Simulation summary

r2SCAN meta-GGA run on Pd4Zn8In intermetallic (Pmm2) finished: 4d-projected local density of states at the Fermi level per eV per palladium atom = 0.27, 3d-projected local density of states at the Fermi level per eV per zinc atom = 0.006, 5s-projected local density of states at the Fermi level per eV per indium atom = 0.084, 5p-projected local density of states at the Fermi level per eV per indium atom = 0.35
r2SCAN meta-GGA run on Zr3PdPt2In2Al (Amm2) finished: 4d-projected local density of states at the Fermi level per eV per zirconium atom = 0.44, 4d-projected local density of states at the Fermi level per eV per palladium atom = 0.068, 5d-projected local density of states at the Fermi level per eV per platinum atom = 0.14, 5s-projected local density of states at the Fermi level per eV per indium atom = 0.016, 5p-projected local density of states at the Fermi level per eV per indium atom = 0.11, 3p-projected local density of states at the Fermi level per eV per aluminum atom = 0.10
r2SCAN meta-GGA run on zirconium cobalt phosphide (Zr4CoP) (P4/mcc) finished: 4d-projected local density of states at the Fermi level per eV per zirconium atom = 0.92, 3d-projected local density of states at the Fermi level per eV per cobalt atom = 0.69, 3p-projected local density of states at the Fermi level per eV per phosphorus atom = 0.16
r2SCAN meta-GGA run on TiV5Ir2 intermetallic (P-4m2) finished: 3d-projected local density of states at the Fermi level per eV per titanium atom = 0.51, 3d-projected local density of states at the Fermi level per eV per vanadium atom = 0.61, 5d-projected local density of states at the Fermi level per eV per iridium atom = 0.22
r2SCAN meta-GGA run on ZrPd12Al3 intermetallic (P4/mmm) finished: 4d-projected local density of states at the Fermi level per eV per zirconium atom = 0.50, 4d-projected local density of states at the Fermi level per eV per palladium atom = 0.59, 3p-projected local density of states at the Fermi level per eV per aluminum atom = 0.14
r2SCAN meta-GGA run on Sc2ZrGa9 intermetallic (P4/mmm) finished: 3d-projected local density of states at the Fermi level per eV per scandium atom = 0.44, 4d-projected local density of states at the Fermi level per eV per zirconium atom = 0.55, 4s-projected local density of states at the Fermi level per eV per gallium atom = 0.11, 4p-projected local density of states at the Fermi level per eV per gallium atom = 0.20
r2SCAN meta-GGA run on Ni2ZnIn intermetallic (Fm-3m) finished: 3d-projected local density of states at the Fermi level per eV per nickel atom = 0.65, 3d-projected local density of states at the Fermi level per eV per zinc atom = 0.011, 5s-projected local density of states at the Fermi level per eV per indium atom = 0.056, 5p-projected local density of states at the Fermi level per eV per indium atom = 0.40
r2SCAN meta-GGA run on Fe5Ni7 intermetallic (C2/m) finished: 3d-projected local density of states at the Fermi level per eV per iron atom = 0.54, 3d-projected local density of states at the Fermi level per eV per nickel atom = 0.54
r2SCAN meta-GGA run on CaIn2Ga intermetallic (I4/mmm) finished: 3d-projected local density of states at the Fermi level per eV per calcium atom = 0.35, 5s-projected local density of states at the Fermi level per eV per indium atom = 0.11, 5p-projected local density of states at the Fermi level per eV per indium atom = 0.37, 4s-projected local density of states at the Fermi level per eV per gallium atom = 0.14, 4p-projected local density of states at the Fermi level per eV per gallium atom = 0.34
r2SCAN meta-GGA run on Ag8MnSe6 (Pmn21) finished: 4d-projected local density of states at the Fermi level per eV per silver atom = 0.045, 3d-projected local density of states at the Fermi level per eV per manganese atom = 0.26, 4p-projected local density of states at the Fermi level per eV per selenium atom = 0.23
r2SCAN meta-GGA run on V5Al2 intermetallic (C2/m) finished: 3d-projected local density of states at the Fermi level per eV per vanadium atom = 0.68, 3p-projected local density of states at the Fermi level per eV per aluminum atom = 0.14
r2SCAN+rVV10 run on strontium protactinium plutonium arsenide (Sr3Pa2PuAs6) (C2/m) finished: 4d-projected local density of states at the Fermi level per eV per strontium atom = 0.23, 6d-projected local density of states at the Fermi level per eV per protactinium atom = 0.25, 5f-projected local density of states at the Fermi level per eV per protactinium atom = 2.29, 6d-projected local density of states at the Fermi level per eV per plutonium atom = 0.35, 5f-projected local density of states at the Fermi level per eV per plutonium atom = 0.74, 4s-projected local density of states at the Fermi level per eV per arsenic atom = 0.001
r2SCAN meta-GGA run on YMg3Rh intermetallic (P21/m) finished: 4d-projected local density of states at the Fermi level per eV per yttrium atom = 0.68, 4d-projected local density of states at the Fermi level per eV per rhodium atom = 0.28
r2SCAN+U run on SrMnSbO6 (P312) finished: 4d-projected local density of states at the Fermi level per eV per strontium atom = 0.034, 3d-projected local density of states at the Fermi level per eV per manganese atom = 0.61, 5s-projected local density of states at the Fermi level per eV per antimony atom = 0.00, 5p-projected local density of states at the Fermi level per eV per antimony atom = 0.014, 2p-projected local density of states at the Fermi level per eV per oxygen atom = 0.64
r2SCAN meta-GGA run on AuZn2 intermetallic (Cmcm) finished: 5d-projected local density of states at the Fermi level per eV per gold atom = 0.058, 3d-projected local density of states at the Fermi level per eV per zinc atom = 0.005
r2SCAN meta-GGA run on cesium rhodium oxide (Cs3Rh2O6) (R-3) finished: 4d-projected local density of states at the Fermi level per eV per rhodium atom = 0.30, 2p-projected local density of states at the Fermi level per eV per oxygen atom = 0.093